Simulation summary

According to r2SCAN+rVV10, a neutral Zn-on-Cr antisite in BaZnCr2O8 (R-3) (supercell size: 36 atoms) has a computed largest Eg near the Fermi energy of 1.224 eV and a computed energy gap between occupied and unoccupied states of 1.224 eV.